| crystal | space group | system | functional | remark | result |
|---|---|---|---|---|---|
| zircon-type hafnium orthosilicate | - | Fe on the Hf site, charge -2, spin 2, about D2d symmetry, nucleus: O with 1 Si at 1.60 Å, 1 Hf at 2.15 Å and 1 Fe at 2.16 Å, 2.16 Å from the atom with the most spin, mean of 4 alike | DD-PBE0 on HSE06 geometries | the sign means little, as η is near 1 | eQV_zz/h at the ¹⁷O nucleus -2.72 MHz |
| zincblende gallium(III) phosphide | - | pair made of S on the P site and O on the P site, charge +1, spin 1/2, about Cs symmetry, nucleus: O with 3 Ga at 2.00 to 2.01 Å, part of the defect, 2.84 Å from the atom with the most spin | r2SCAN on HSE06 geometries | this charge is never the stable one | eQV_zz/h at the ¹⁷O nucleus 6.23 MHz; spin density integrated over the atom's Voronoi cell 0.101 electrons |
| argutite (germanium oxide) | - | Au on the Ge site, charge 0, spin 1/2, about C2h symmetry, nucleus: O with 2 Ge at 1.82 to 1.84 Å and 1 Au at 2.10 Å, 2.1 Å from the atom with the most spin, mean of 2 alike | r2SCAN on HSE06 geometries | - | eQV_zz/h at the ¹⁷O nucleus 8.39 MHz; spin density integrated over the atom's Voronoi cell 0.195 electrons |
| corundum (aluminium oxide) | - | pair made of Hf on the Al site and Hf on the Al site, charge -1, spin 1/2, about Ci symmetry, nucleus: O with 2 Al at 1.74 to 1.83 Å and 2 Hf at 2.09 to 2.11 Å, 2.09 Å from the atom with the most spin, mean of 2 alike | r2SCAN on HSE06 geometries | - | eQV_zz/h at the ¹⁷O nucleus -2.11 MHz; spin density integrated over the atom's Voronoi cell 0.054 electrons |
| monoclinic HfO2 | P21/c | C on O's site next to La on Hf's site, charge -2, spin 1/2, on the O site with 4 Hf at a mean 2.20 Å, about C1 symmetry, nucleus: O with 2 Hf at 1.97 to 2.05 Å and 1 La at 2.27 Å, 4.43 Å from the atom with the most spin | r2SCAN on HSE06 geometries | - | eQV_zz/h at the ¹⁷O nucleus 1.63 MHz; spin density integrated over the atom's Voronoi cell 0.015 electrons |
| monoclinic zirconium oxide | - | Mn on the Zr site, charge -2, spin 5/2, about C1 symmetry, nucleus: O with 2 Zr at 1.97 to 2.08 Å and 1 Mn at 2.09 Å, 2.09 Å from the atom with the most spin | r2SCAN on HSE06 geometries | - | eQV_zz/h at the ¹⁷O nucleus 0.31 MHz; spin density integrated over the atom's Voronoi cell 0.055 electrons |
| A-type lanthanum(III) oxide | - | pair made of the O vacancy and Al on the La site, charge -2, spin 1, on the O site with 4 La at a mean 2.39 Å, about C1 symmetry, nucleus: O with 4 La at 2.32 to 2.43 Å, 4.65 Å from the atom with the most spin, mean of 2 alike | r2SCAN on HSE06 geometries | the ground state is unsure; probably depends on the cell's size | eQV_zz/h at the ¹⁷O nucleus 0.98 MHz; spin density integrated over the atom's Voronoi cell 0.076 electrons |
| bixbyite indium sesquioxide | - | Cr on the In site, charge +2, spin 1/2, on the In site with 6 O at a mean 2.19 Å, about C2 symmetry, nucleus: O with 1 Cr at 1.73 Å and 2 In at 2.38 to 2.49 Å, 1.73 Å from the atom with the most spin, mean of 2 alike | r2SCAN on HSE06 geometries | - | eQV_zz/h at the ¹⁷O nucleus -3.01 MHz; spin density integrated over the atom's Voronoi cell -0.079 electrons |
| wurtzite zinc(II) oxide | P6₃mc, #186 | S on the O site, charge +1, spin 1/2, about C1 symmetry, nucleus: O with 4 Zn at 1.96 to 1.98 Å, 3.24 Å from the atom with the most spin | PBEsol on HSE06 geometries | this charge is never the stable one; not fully relaxed; probably depends on the cell's size; sensitive to the k-mesh | eQV_zz/h at the ¹⁷O nucleus -1.12 MHz; spin density integrated over the atom's Voronoi cell 0.017 electrons |
| β-gallia | C2/m, #12 | Rh on the Ga site, charge +2, spin 1, on the Ga site with 6 O at a mean 2.00 Å, about Cs symmetry, nucleus: O with 1 Rh at 1.91 Å and 2 Ga at 1.91 Å, 1.91 Å from the atom with the most spin | DD-PBE0 on HSE06 geometries | the sign means little, as η is near 1 | eQV_zz/h at the ¹⁷O nucleus 5.06 MHz |
| B1 magnesia | - | pair made of N on the O site and Li on the Mg site, charge +3, spin 1/2, about Cs symmetry, nucleus: O with 6 Mg at 2.09 to 2.15 Å, 2.56 Å from the atom with the most spin | r2SCAN on HSE06 geometries | - | eQV_zz/h at the ¹⁷O nucleus 0.92 MHz; spin density integrated over the atom's Voronoi cell 0.029 electrons |
| alpha-quartz SiO2 | P3221 | Re on Si's site, charge +2, spin 1/2, about C2 symmetry, nucleus: O with 2 Si at 1.58 to 1.63 Å, 4.08 Å from the atom with the most spin, mean of 2 alike | r2SCAN on HSE06 geometries | - | eQV_zz/h at the ¹⁷O nucleus -5.32 MHz; spin density integrated over the atom's Voronoi cell 0.003 electrons |
| HZO | Pc, #7 | pair made of W on the Hf site and Sc on the Hf site, polar orthorhombic phase, Hf and Zr in alternate (001) planes, charge 0, spin 1/2, about C1 symmetry, nucleus: O with 1 W at 2.06 Å, 2 Zr at 2.17 to 2.30 Å and 1 Hf at 2.28 Å, 2.06 Å from the atom with the most spin | r2SCAN on HSE06 geometries | - | eQV_zz/h at the ¹⁷O nucleus -1.99 MHz; spin density integrated over the atom's Voronoi cell 0.039 electrons |
| C-type yttrium(III) oxide | - | Si on the Y site, charge +2, spin 1/2, on the Y site with 6 O at a mean 2.28 Å, about C1 symmetry, nucleus: O with 4 Y at 2.21 to 2.37 Å, 2.67 Å from the atom with the most spin | r2SCAN on HSE06 geometries | - | eQV_zz/h at the ¹⁷O nucleus -1.58 MHz; spin density integrated over the atom's Voronoi cell 0.113 electrons |
| rutile TiO2 | P42/mnm | Ni on Ti's site, charge +1, spin 1/2, about C1 symmetry, nucleus: O with 1 Ni at 1.85 Å and 2 Ti at 2.19 to 2.24 Å, with the most spin | r2SCAN on HSE06 geometries | this charge is never the stable one; the ground state is unsure | eQV_zz/h at the ¹⁷O nucleus -9.08 MHz; spin density integrated over the atom's Voronoi cell 0.775 electrons |